{"formula": "Sc2InAlN4", "sg": "C2/m", "case": "-2.4% uniaxial strain along [100]", "xc": "HSE06", "theoretical lowest direct band-gap energy E_dir [eV]": 3.109}
{"formula": "PtPdAgAl", "sg": "P4mm", "xc": "PBEsol", "electronic density of states near the Fermi level (within about 0.2 eV) [states/eV per atom]": 0.256, "average v_F [10⁵ m/s]": 9.745, "Voigt–Reuss–Hill shear modulus [GPa]": 62.74, "Young's modulus E in the Hill approximation [GPa]": 167.9, "stiffness matrix element C11 [GPa]": 271.2, "stiffness matrix element C12 [GPa]": 110.2}
{"formula": "Hg3BeSeTe3", "sg": "Pmm2", "xc": "SOGGA", "formation enthalpy [eV per atom]": -0.2}
{"formula": "Al3P2As", "sg": "I-4m2", "case": "+1.5% biaxial strain in the (001) plane, other dimensions held", "xc": "r²SCAN", "total energy per atom referenced to zero strain [meV atom⁻¹]": 5.620, "average in-plane normal stress (+ tensile, − compressive) [GPa]": 2.751}
{"formula": "InGa4AlAs6", "sg": "P3m1", "xc": "PBEsol", "wavenumber of the lowest-lying optical phonon at the Brillouin zone centre (negative if imaginary) [cm⁻¹]": 32.12, "lattice thermal conductivity at 300 K, averaged over x, y and z [W m⁻¹ K⁻¹]": 16.44, "κ_ph(300 K) perpendicular to the c axis [W m⁻¹ K⁻¹]": 19.26, "average κ_L at 300 K (isotopically pure) [W m⁻¹ K⁻¹]": 16.60}
{"formula": "NbMo3", "sg": "Immm", "case": "at 8 GPa", "xc": "PBEsol", "wavenumber of the lowest-lying optical phonon at the Brillouin zone centre (negative if imaginary) [cm⁻¹]": 187.6}
{"formula": "CsZnSbBrCl5", "sg": "P1", "xc": "r²SCAN", "average nearest-neighbor distance around Br (CN = 2) [angstrom]": 2.781}
{"formula": "LuCoPO", "sg": "P4/nmm", "case": "-1.5% biaxial strain in the (001) plane", "xc": "r²SCAN", "magnetization M [μB/atom]": 0.1}
{"formula": "MnOsAl", "sg": "P4/nmm", "case": "+2% uniaxial strain along [100], other dimensions held", "xc": "optB88-vdW", "electronic density of states near the Fermi level (within about 0.2 eV) [states/eV per atom]": 0.909}
{"formula": "Cu2Ga2GeO6", "sg": "C2/m", "case": "at 9 GPa", "xc": "PBEsol", "theoretical lowest direct band-gap energy E_dir [eV]": 1.106}
{"formula": "La2GaSn", "sg": "Amm2", "xc": "SevenNet-l3i5 (machine-learned potential)", "V/N [A^3/atom]": 30}
{"formula": "WMo", "sg": "Cmmm", "xc": "SCAN+rVV10", "electronic density of states near the Fermi level (within about 0.2 eV) [states/eV per atom]": 0.482, "average v_F [10⁵ m/s]": 8.345}